At the r2SCAN with a full core hole level, an O atom (neighbours Ga at 1.84 Å (which has 4 O), Zn at 1.91 Å (4 O), In at 2.15 Å (5 O)) in a-InGaZnO (In:Ga:Zn = 1:2:1) (defect-free, quenched sample 6, 1 eV broadening, energy scale calibrated to ZnO's measured peak) (remark: such values missed their lab check; a learned potential made the glass) shows an oxygen K-edge photoabsorption onset (defined by σ reaching 0.25 Mb) of 532.01 eV, an O K-edge XAS intensity-weighted average energy (IWAE, 528–548 eV) of 538.35 eV, an O K-edge XANES peak energy (peak 1 of 4) of 533.9 eV, an energy position of oxygen K-edge XANES peak 2 of 4 of 536.3 eV, an O K-edge absorption peak energy (3rd of 4 peaks) of 542.1 eV and an oxygen K-edge absorption peak energy (4th of 4 peaks) of 545.2 eV.